Calculated properties

compound, symmetry, case, theory, "nearest-neighbour distance d_NN of Mn (neighbour: Se), charge -2 [Å]", off-center displacement of Mn (charge state -2) [Å]
cristobalite-like GeSe2, I-42d, Mn_Ge, r²SCAN+rVV10, 2.49, 0.02